Simulation summary

crystal & symmetry & method & remark & energy relative to the Pmn21 order [meV/atom] \\
\hline
Li3TaO4 & P-421m & LDA & doubtful: it includes the strain energy of another functional's geometry & 23.73 \\